DFT (PBEsol) run on rhombohedral Ti2CN (R-3m), neutral Ti monovacancy, supercell size: 28 atoms, reference: pure elements finished: defect formation enthalpy ΔH_f = 6.2 eV
DFT (PBE) run on Hf2Si (I4/mcm), neutral H interstitial, 24-atom cell, Si-rich (remark: doubtful: it includes the strain energy of another functional's geometry) finished: defect formation enthalpy ΔH_f = -0.5 eV
DFT (PBE) run on trigonal HfTi2N3 (P-3m1), neutral Ti monovacancy, supercell size: 24 atoms, reference: pure elements (remark: doubtful: it includes the strain energy of another functional's geometry) finished: defect formation enthalpy ΔH_f = 3.2 eV
DFT-LDA run on monoclinic ScAlN2 (C2/m), neutral N monovacancy (next to 4 Al and 2 Sc), supercell size: 32 atoms, reference: pure elements (remark: doubtful: it includes the strain energy of another functional's geometry) finished: defect formation enthalpy ΔH_f = 4.5 eV
DFT (PBE) run on trigonal WMoSeTe3 (P3m1), neutral Se monovacancy, supercell size: 24 atoms, reference: pure elements (remark: doubtful: it includes the strain energy of another functional's geometry) finished: defect formation enthalpy ΔH_f = 3.2 eV
PET-OMat-S (machine-learned potential) run on rhombohedral Bi2Te2Se (R3m), neutral Bi monovacancy (next to 6 Te), supercell size: 35 atoms, reference: pure elements (remark: doubtful: it includes the strain energy of another functional's geometry) finished: defect formation enthalpy ΔH_f = 1.6 eV
PET-OMAD-S (machine-learned potential) run on PdSe2 (Pa-3), neutral Se vacancy, 24-atom cell, Pd-rich finished: defect formation enthalpy ΔH_f = 0.7 eV
DFT (PBE) run on trigonal GaAs (P3m1), neutral interstitial O, 36-site supercell, μ_Ga at the Ga-rich limit (remark: doubtful: it includes the strain energy of another functional's geometry) finished: defect formation enthalpy ΔH_f = -0.7 eV